Simulation summary

r²SCAN predicts that Ti₄AuZn₅ (space group C2/m, monoclinic) has a free-carrier plasma frequency of 3.07 eV, an rms electron group velocity at E_F of 3.07 ×10⁵ m/s, a ρλ of 16.9 ×10⁻¹⁶ Ω m², an ω_p,min of 2.21 eV, a ħω_p (max) of 4.22 eV and a ρλ product along the best axis of 9.28 ×10⁻¹⁶ Ω m².
r²SCAN+U predicts that CdMn₇O₁₂ (space group Im3̄, cubic) has a free-carrier plasma frequency of 2.78 eV, an rms electron group velocity at E_F of 4.92 ×10⁵ m/s, a ρλ of 31.6 ×10⁻¹⁶ Ω m² and a spin polarisation of the current of 100 %.